Calculated properties

r2SCAN meta-GGA predicts that MgScPd4Ga2(10-10) in R-3m (t_film = 3.8 Å) has a workfunction of 3.71 eV.
HSE06 hybrid DFT gives Rh5CuAl4(110) in P4/mmm (t_film = 4.2 Å) a workfunction of 4.74 eV.
BEEF-vdW gives PbSn5Se6(010) in C2/m (t_film = 6.3 Å) a workfunction of 4.48 eV.
HSE06 hybrid DFT predicts that BaRhAg2In4(11-20) in R-3m (t_film = 9.2 Å) has a workfunction of 3.64 eV.
DFT (PBEsol) predicts that rock-salt SnSe(110) in Fm-3m (t_film = 6.3 Å) has a workfunction of 4.24 eV. In experiments on SnSe (Pnma), the work function is 3.9 eV.
r2SCAN meta-GGA gives Cu5In(100) in Cmmm (t_film = 5.7 Å) a workfunction of 4.40 eV.
HISS predicts that a (010)-oriented slab of Pd6AuZn2 (t_film ≈ 11 Å, surface ∥ parent {001}_tet, Ni replacing the outermost Pd) (remark: doubtful) has a workfunction of 4.09 eV.
r2SCAN meta-GGA gives the (100) surface of Rh3Ga in Pmmn (8.7 Å film) a workfunction of 4.82 eV.
HSE06 hybrid DFT predicts that MnRh6Al5(010) in Cmmm (t_film = 12.6 Å) has a workfunction of 4.72 eV.
DFT-LDA gives the (100) surface of NbPd in C2/m (18.1 Å film) a workfunction of 4.65 eV.
DFT (PBEsol) predicts that a (001)-oriented slab of Ti2Co (parent-cubic {100} orientation, thickness of about 10 Å, with replacement of the outermost titanium by niobium) (remark: doubtful) has a workfunction of 4.50 eV.
HSE06 hybrid DFT predicts that a (10-10)-oriented slab of MgIn2As2 (thickness: approx. 10 Å, indexing: ordered cell, substitution: Al for outermost In) has a workfunction of 4.85 eV.
HSE06 hybrid DFT gives HfZrCoSi2(100) in I-4m2 (t_film = 5.7 Å) (remark: doubtful) a workfunction of 3.96 eV.
HSE06 hybrid DFT gives Hf3NbC2Si2(11-20) in P3m1 (t_film = 4.8 Å) a workfunction of 3.29 eV.
DFT-LDA predicts that YNi4As2(001) in P4_2/mnm (t_film = 9.3 Å) has a workfunction of 4.49 eV.
DFT (PBEsol) gives the (100) surface of LaCo2P2 in P4/nmm (8.0 Å film) a workfunction of 3.87 eV.
DFT (PBEsol) gives Mg2La3In(110) in P4/mmm (t_film = 11.0 Å) a workfunction of 3.24 eV.
DFT (PBEsol) predicts that a (10-10)-oriented slab of VNi3 (≈8 Å thick, Ni → Cu substitution at the outermost Ni sites) has a workfunction of 4.83 eV.
SG4 gives Ti3Nb3GeSi2(10-10) in P-62m (t_film = 17.7 Å) a workfunction of 4.08 eV.
HSE06 hybrid DFT predicts that CaMgSb(100) in I4/mmm (t_film = 6.6 Å) (remark: doubtful) has a workfunction of 3.59 eV.
AM05 gives the (110) surface of Hf2CN in P4/nmm (4.6 Å film) (remark: doubtful) a workfunction of 2.30 eV.
r2SCAN meta-GGA predicts that BaPt2In(10-10) in P6_3/mmc (t_film = 12.0 Å) has a workfunction of 3.46 eV.
r2SCAN meta-GGA gives the (100) surface of TiTa in P4/nmm (14.7 Å film) a workfunction of 3.52 eV.
DFT (PBEsol) gives MgAu2Sn(110) in Fm-3m (t_film = 4.8 Å) a workfunction of 4.20 eV.
r2SCAN meta-GGA predicts that HfCrAl4(001) in Pmma (t_film = 13.1 Å) has a workfunction of 4.19 eV.
HSE03 predicts that the (11-20) surface of Ti4CuAl3 in R3m (5.7 Å film) (remark: doubtful: the cells may differ in a second way, such as a distortion that only some of them made, so their differences needn't come from the stated change) has a workfunction of 3.62 eV.
DFT (PBEsol) predicts that MoPt5Cu4(101) in P4/mmm (t_film = 10.9 Å) has a workfunction of 5.10 eV.
r²SCAN+SOC predicts that the (101) surface of Hf2PdH2 in I4/mmm (9.2 Å film) has a workfunction of 3.66 eV.
HSE06 hybrid DFT predicts that hcp Au(11-20) (t_film = 4.3 Å) (remark: doubtful) has a workfunction of 5.16 eV. As measured, Au (Fm-3m) has a work function of 5.28 eV (contact potential difference).
DFT-LDA gives S substituting for Cl in a sheet of CaZnAsCl (1 in 8) (remark: doubtful) a workfunction of 5.54 eV.
r2SCAN meta-GGA predicts that Mg4Pd2GaAl(11-20) in P-6m2 (t_film = 4.4 Å) has a workfunction of 3.88 eV.
r²SCAN+SOC gives Mg3Y3PtSi2(10-10) in P-62m (t_film = 18.6 Å) a workfunction of 2.90 eV.